{"formula": "Ga2SbS4", "sg": "I4/m", "case": "+2.4% biaxial strain in the (001) plane, other dimensions held", "xc": "r²SCAN", "remark": "without LO-TO splitting", "top zone-centre optical mode [cm-1]": 390}
{"formula": "Al2 As2 In3 Sb3", "sg": "#44", "xc": "r²SCAN", "lowest optical-branch frequency at the BZ center (negative for an imaginary mode) [cm-1]": 38.04, "direction-averaged lattice contribution to the thermal conductivity at 300 K [W m-1 K-1]": 11.63, "κ_l,avg (300 K, no isotope scattering) [W m-1 K-1]": 11.71}
{"formula": "HfPtS4", "sg": "P-3m1", "case": "-2% biaxial strain in the (0001) plane", "xc": "rVV10", "remark": "without LO-TO splitting", "top zone-centre optical mode [cm-1]": 332}
{"formula": "Ge1 La1 Se1 Y1", "sg": "#160", "xc": "GGA-PBEsol", "directionally averaged resistivity–mean free path product [10⁻¹⁶ Ω m²]": 53.27, "in-plane ρλ product [10⁻¹⁶ Ω m²]": 45.29, "ρλ along the c-axis [10⁻¹⁶ Ω m²]": 82.27, "ν (Hill average)": 0.274, "isotropic aggregate V_P [km s⁻¹]": 4.402, "transverse sound velocity v_t of the polycrystalline aggregate [km s⁻¹]": 2.454}
{"formula": "CaSnF6", "sg": "P312", "xc": "GW (G0W0@PBEsol)", "calculated direct band gap [eV]": 9.748}
{"formula": "Y2ZrRh3", "sg": "P-3m1", "xc": "r²SCAN", "calculated bandgap energy [eV]": 0.00}
{"formula": "Br4 Nb1 O1 Tl1", "sg": "#5", "case": "at 3 GPa", "xc": "HSE", "calculated bandgap energy [eV]": 1.47}
{"formula": "I3 In1 Sn1", "sg": "#12", "xc": "HSE", "ΔH_f [eV per atom]": -0.60}
{"formula": "Cd4 Mg1 Te5", "sg": "#119", "case": "(001) in-plane biaxial strain of -2%", "xc": "r2SCANh", "calculated direct band gap [eV]": 1.964, "E_strain [meV per atom]": 3.690, "average in-plane stress (tensile positive) [GPa]": -0.864}
{"formula": "Al5 As3 Sb2", "sg": "#44", "case": "(001) in-plane biaxial strain of +3%", "xc": "SCAN", "E_strain [meV per atom]": 13.89, "average in-plane stress (tensile positive) [GPa]": 2.873}
{"formula": "Cu1 Ir1 Nb1 W1", "sg": "#25", "xc": "r2SCAN+SOC", "DOS within ~0.2 eV of E_F [states/eV per atom]": 0.587, "average Fermi velocity [10⁵ m/s]": 4.330}
{"formula": "Al1 As3 In4 N2", "sg": "#160", "xc": "SCAN+rVV10", "DOS within ~0.2 eV of E_F [states/eV per atom]": 0.100}
{"formula": "Al3 Ir1 Rh2", "sg": "#123", "xc": "HSE", "calculated bandgap energy [eV]": 0.00}
{"formula": "laitakarite (Bi₄Se₃)", "sg": "#166", "case": "-1.5% [1-100] uniaxial strain", "xc": "rVV10", "E_strain [meV per atom]": 0.790, "uniaxial tensile stress (negative in compression) [GPa]": -0.536}
{"formula": "Ba2Cd2Au4LiZn", "sg": "C222", "xc": "HISS", "volume per atom [Å^3/atom]": 25.1}
{"formula": "S1 Sb4 Se4 Te1", "sg": "#10", "xc": "HSE06+D3(BJ)", "ΔH_f [eV per atom]": -0.22}
{"formula": "Mo2RuNi", "sg": "I4/mmm", "xc": "GGA-PBEsol", "B_0 [GPa]": 286}
{"formula": "Ag1 Zn4", "sg": "#12", "xc": "rVV10", "volume per atom [Å^3/atom]": 16.0}
{"formula": "Al2 Ba1 Ge1 In1", "sg": "#44", "xc": "r²SCAN", "room-temperature resistivity [micro-ohm cm]": 31.1}
{"formula": "Bi2 In6 Sb1 Se1 Te2", "sg": "#8", "xc": "HSE", "ΔH_f [eV per atom]": -0.20}
{"formula": "H2 Hf1 S1", "sg": "#160", "case": "keeping the HfSeH₂ lattice", "xc": "HISS", "calculated bandgap energy [eV]": 1.58}
{"formula": "InGa3AsSb3", "sg": "Cm", "xc": "DFT-LDA", "ΔH_f [eV per atom]": 0.02}
{"formula": "Cd1 La2 Si1", "sg": "#225", "xc": "GGA-PBEsol", "lowest optical-branch frequency at the BZ center (negative for an imaginary mode) [cm-1]": 107.1, "λ_ep": 0.554, "mean free path l_e of conduction electrons at 300 K [nm]": 4.493}
{"formula": "Al1 As6 Ga3 In3 Sb1", "sg": "#8", "xc": "GGA-PBEsol", "volume per atom [Å^3/atom]": 25.7}
{"formula": "In2 Mg1 Se4", "sg": "#121", "case": "ε_biax = +1.6% in the (110) plane, all other strains zero", "xc": "HISS", "calculated bandgap energy [eV]": 2.35}
{"formula": "C1 Mg1 O3", "sg": "#150", "case": "-2% [0001] uniaxial strain", "xc": "r²SCAN", "a [Å]": 4.633, "lattice parameter c [Å]": 7.462, "crystallographic density D_x [g/cm3]": 3.028, "mean nearest-neighbor separation [Å]": 1.450, "smallest first-neighbour distance of magnesium [Å]": 2.081, "distance from magnesium to the furthest atom in its first coordination sphere [Å]": 2.122, "measured": "unstrained C1 Mg1 O3 (magnesite, R-3c): density = 3.037 g/cm³ (given as specific gravity)"}
{"formula": "Pb4ZnS3Se2", "sg": "I4mm", "xc": "r²SCAN", "remark": "without LO-TO splitting", "top zone-centre optical mode [cm-1]": 263}
{"formula": "Ge1 In2 Pb1 Te2", "sg": "#8", "xc": "rVV10", "lowest optical-branch frequency at the BZ center (negative for an imaginary mode) [cm-1]": 24.98}
{"formula": "Ag1 Br6 Na2 Y1", "sg": "#146", "xc": "r²SCAN", "ε_s": 6.5}
{"formula": "EuGe2-type BaSi₂", "case": "(10-10) in-plane biaxial strain of -1.5%", "xc": "SOGGA", "calculated bandgap energy [eV]": 0.00, "measured": "unstrained BaSi2 (phase not stated): band gap = 1.3 eV (indirect, approximate)"}
{"formula": "Ag2 Cd1 Ge1 S2 Se2", "sg": "#42", "case": "keeping the Ag₂CdSiS₂Se₂ lattice", "xc": "optB86b-vdW", "calculated bandgap energy [eV]": 0.16}
{"formula": "Al2 Mg2 Sr1", "sg": "#139", "case": "keeping the SrMg₂In₂ lattice", "xc": "GGA-PBEsol", "DOS within ~0.2 eV of E_F [states/eV per atom]": 0.497}